Formula, Case, Theory, Remark, Shortest bond length C-C [Å], Longest bond length C-C [Å], Bond length C-B (to the adsorbate) [Å]
"clean, symmetrically dimerized (2×1) diamond(100) surface", "surface C atom (bonded to 3 C, and to B of the adsorbate; 0.1 Å above the adsorbate-free surface's top heavy atom) beside reacted BCl3 (split into BCl2 (on C) and Cl (on C)), at a coverage of 0.99/nm²", r2SCAN+rVV10, other products may be lower, 1.54, 1.65, 1.59